1. Ag5Ge2 [R-3m], -1% biaxial strain in the (10-10) plane: DFT-PBEsol lattice constant a 4.503 angstrom, cell length c 21.49 angstrom, density ρ 9.158 g/cm3, mean nearest-neighbor separation 2.645 angstrom, smallest first-neighbour distance of silver 2.602 angstrom, distance from Ag to its farthest first-shell neighbor 3.531 angstrom